Simulation summary

LuMg2Ni (space group Cmcm) by r²SCAN -> theoretical band gap E_g 0.0 eV
Ir2SnSb4Te (space group Pnnm) by G0W0 with spin-orbit coupling -> theoretical band gap E_g 0.8 eV
TlAcTe2 (space group R-3m) by HSE -> theoretical band gap E_g 1.7 eV
KRh4Ga5 (space group P4/nmm) by r2SCAN+rVV10 -> theoretical band gap E_g 0.0 eV
Ta3Fe4AlSb2 (space group P3m1) by r²SCAN -> theoretical band gap E_g 0.8 eV
full-Heusler Fe2NbAl by r²SCAN -> theoretical band gap E_g 0.6 eV
BiSb3Te3 (space group R-3m) by r2SCAN+rVV10 -> theoretical band gap E_g 0.0 eV
In3SbSe3 (space group Pm) by G0W0 with spin-orbit coupling -> theoretical band gap E_g 1.2 eV
CaY4Sb4Te (space group P4/nmm) by r²SCAN -> theoretical band gap E_g 0.0 eV
LiNd5S8 (space group I-4) by GW (G₀W₀@r2SCAN) (remark: 4f levels left out) -> theoretical band gap E_g 3.2 eV
VGe2 (space group P6222) by HSE -> theoretical band gap E_g 0.0 eV
RbCa23BiZr3O32 (space group Cm) by r2SCAN0 -> theoretical band gap E_g 5.2 eV